Computed values

crystal  symmetry  method  energy of formation [eV per atom]
RhZnGa4  I4/mcm  DFT (r2SCAN)  -0.28
BaZn2F7  P21/c  DFT (r2SCAN)  -2.85
Ca2Cu3Ga2  C2/m  DFT (r2SCAN)  -0.28
Y2Au3Al  Fmmm  DFT (r2SCAN)  -0.85